Mo3Te3I (R-3): calculated and measured properties

Band gap: calculated: r²SCAN+D4 0.00 eV; HSE06 0.00 eV; r2SCAN 0.00 eV | lab: 0 eV (a metal, no gap)